compound	space group	case	experiment	method	result
NaGaO₂	Pbca, #61	-	NaGaO2 (β-NaFeO2 type, Pna21): density 3.91 g/cm³	r2SCAN meta-GGA	density ρ 4.00 g/cm³; energy relative to the most stable decomposition products 8 meV atom⁻¹; atomisation energy per atom 4.45 eV/atom
C2H4N4	Cc	-	-	r2SCAN meta-GGA	density ρ 1.36 g/cm³; energy relative to the most stable decomposition products 258 meV atom⁻¹; atomisation energy per atom 4.31 eV/atom
Ta₄GaC₃	P6₃/mmc, #194	spin polarisation off	-	r2SCAN meta-GGA	density ρ 13.58 g/cm³; atomisation energy per atom 7.85 eV/atom; density of states at the Fermi energy 0.302 per eV per atom
Ca₅Ir₃O₁₂	P-62m, #189	-	-	r2SCAN meta-GGA	density ρ 6.57 g/cm³; energy relative to the most stable decomposition products -27 meV atom⁻¹; atomisation energy per atom 5.45 eV/atom; density of states at the Fermi energy 0.15 per eV per atom
TiNb2Mo	F-43m	-	-	r2SCAN meta-GGA	density ρ 8.09 g/cm³; energy relative to the most stable decomposition products 76 meV atom⁻¹; atomisation energy per atom 5.79 eV/atom; density of states at the Fermi energy 1.44 per eV per atom
Na₅TlF₈	Immm, #71	-	-	r2SCAN+rVV10	density ρ 3.85 g/cm³; energy relative to the most stable decomposition products 71 meV atom⁻¹; atomisation energy per atom 3.75 eV/atom
double perovskite Ba2MnWO6	Fm-3m	-	-	r2SCAN+U	density ρ 7.28 g/cm³; energy relative to the most stable decomposition products -59 meV atom⁻¹
BaNdMn₂O₅	P4/mmm, #123	-	-	r2SCAN meta-GGA	density ρ 6.52 g/cm³; energy relative to the most stable decomposition products -42 meV atom⁻¹; density of states at the Fermi energy 0.08 per eV per atom